Computed values

Q: What does HSE06 give for RbCd2Zn2Sb3 (space group R-3m)?
A: The calculated minimum vertical gap between the valence and conduction bands is 0.73 eV.